Simulation summary

r2SCAN + defect scattering theory run on Ru2Si (Pnma, orthorhombic), N_i–V_Ru, vacancy on the 4c Ru site whose nearest neighbor is Si at 2.44 Å, in a hole beside the vacant site (remark: not checked against measurements) finished: orientationally averaged specific residual resistivity (dilute limit) = 67.5 μΩ cm per at.%, dρ_0,a/dc (c → 0) = 90.6 μΩ cm per at.%, specific residual resistivity along the b axis (dilute limit) = 38.7 μΩ cm per at.%, out-of-plane (c-axis) residual resistivity per at.%, dilute limit = 73.3 μΩ cm per at.%
RPBE + defect scattering theory run on vanadium trialuminide (Al3V) (I4/mmm, tetragonal), N_i–v_Al, vacancy on the 4d Al site, D022 structure (remark: not checked against measurements; only the initial slope, as a whole at.% may add far less) finished: orientationally averaged specific residual resistivity (dilute limit) = 145 μΩ cm per at.%
LAK + defect scattering theory run on Al2Y (Fd-3m, cubic), N_i–V_Al (remark: not checked against measurements) finished: residual resistivity per atomic percent in the dilute limit = 56.3 μΩ cm per at.%
RPBE + defect scattering theory run on Au (Fm-3m), interstitial H next to a vacancy of Au finished: residual resistivity per atomic percent in the dilute limit = 3.51 μΩ cm per at.%